First-principles data

At the r2SCAN level, IrNi (space group Pmma) shows a nickel electric field gradient (EFG) asymmetry parameter of 0.09, an EFG tensor eigenvalue Vzz for Ir of -6.81 ×10²¹ V/m² and an iridium electric field gradient (EFG) asymmetry parameter of 0.12.
At the r2SCAN level, Ba₅Ge₂Bi (space group I4/mcm) shows a band center ε_5p − E_VBM of occupied Ba states of -14.33 eV, a band center ε_4s − E_VBM of occupied Ge states of -7.55 eV and a band center ε_4p − E_VBM of occupied Ge states of -1.36 eV.
At the HSE06 + spin-orbit coupling level, p-type carriers in PdMg₂O₄ (space group Cmmm) shows an absolute Seebeck coefficient S(T = 900 K) at doping level N = 1e+18 cm⁻³ of 812 uV/K, an absolute Seebeck coefficient S(T = 900 K) at doping level N = 1e+19 cm⁻³ of 614 uV/K, an absolute Seebeck coefficient S(T = 900 K) at doping level N = 1e+20 cm⁻³ of 418 uV/K and an absolute Seebeck coefficient S(T = 900 K) at doping level N = 1e+21 cm⁻³ of 239 uV/K.
According to r2SCAN, NiTaBaS₃ (space group P2₁/m) has a closest Ni–S contact distance of 2.16 angstrom, a closest Ta–S contact distance of 2.45 angstrom and a closest Ba–S contact distance of 3.09 angstrom.
At the r2SCAN with HSE06 band edges level, Zr vacancy in Sr2Zr3O8 (space group C2/m) (site 4h at 0 0.26 0.5, in the growth that favours it most) shows a formation energy at the VBM for charge state +4 of 1.52 eV.
At the r2SCAN level, AgCu₇ (space group Fm-3m) shows a CIELAB b* of 9 and a chroma in the CIE L*a*b* colour space of 9.
According to r2SCAN with HSE06 band edges, Fe on Hf's site in HfO2 (space group Pca21) (in the growth that favours it most) has a formation energy for EF in the middle of the band gap of 0.27 eV.
According to G₀W₀@PBE, CaV2O6 (space group C2/m) (on the r2SCAN structure) has a calculated energy band gap of 4.90 eV.